{"formula": "VHfTe4", "sg": "P2/m, monoclinic", "case": "2D form, 2-layer", "xc": "rev-vdW-DF2", "avg. NN distance rNN [Å]": 2.769, "z_max − z_min of the atomic positions [Å]": 10.22, "average spacing between neighboring layers [Å]": 6.626}
{"formula": "Sn3Si5", "sg": "I-42m", "xc": "vdW-DF-cx", "density of states within about 0.4 eV of the Fermi energy [states/eV per atom]": 0.432}
{"formula": "GaAl3As3Bi", "sg": "R3m, rhombohedral", "xc": "r2SCAN", "lattice parameter a [Å]": 4.127, "c lattice constant [Å]": 40.60, "volumetric mass density [g/cc]": 4.861, "avg. NN distance rNN [Å]": 2.489, "smallest interatomic separation [Å]": 2.457}
{"formula": "MgCd4HgSeS5", "sg": "Cm", "xc": "AM05", "volume [Å³ per atom]": 26}
{"formula": "Fe2O3", "sg": "R-3c, rhombohedral", "case": "(0001) facet, 8.9 Å thick", "xc": "PBE", "largest local magnetic moment (spin contribution) [Bohr magnetons]": 3.226}
{"formula": "BiSbSeTe2", "sg": "R3m, rhombohedral", "case": "2D form, 1L nanosheet", "xc": "HSEsol", "calculated E_gap [eV]": 1.4}
{"formula": "Sc2InAlN4", "sg": "P2/m", "case": "under -0.5% of biaxial strain in the (001) plane (on the ordered crystal's own axes)", "xc": "r2SCAN", "calculated widest band gap in the vicinity of the Fermi level [eV]": 1.805, "calculated occupied-unoccupied gap [eV]": 1.805}
{"formula": "MoW2", "case": "(001) thin film, ca. 14 Å thick, outermost tungsten exchanged for ruthenium", "xc": "PBE", "density of states within about 0.2 eV of the Fermi energy [states/eV per atom]": 0.768}